First-principles data

Zn2Sc2S5 [P-3m1, trigonal] was studied in PBE+D3(BJ), where its formation energy equals -1.37 eV/atom.